{"formula": "Cs4Li2InGaCl12", "sg": "#139", "xc": "PW91", "remark": "doubtful: it includes the strain energy of another functional's geometry", "mixing energy relative to Cs2LiInCl6 and Cs2LiGaCl6 in the P4/mmm structure [meV atom⁻¹]": -1.536}
{"formula": "HfSiC2", "sg": "#156", "case": "Nb_Hf (site 3 of 3), 1 out of 12", "xc": "SevenNet-l3i5 (machine-learned potential)", "energy of substitution [eV]": 0.28}
{"formula": "HfTiGe2O8", "sg": "Immm", "case": "neutral Hf-on-Ge antisite, 36-atom cell, from the pure elements", "xc": "DFT-PBE", "formation energy [eV]": -5.17}
{"formula": "Si2CGe", "sg": "#115", "case": "(100) slab, 8.7-Å-thick slab", "xc": "optB88-vdW", "work function [eV]": 4.50}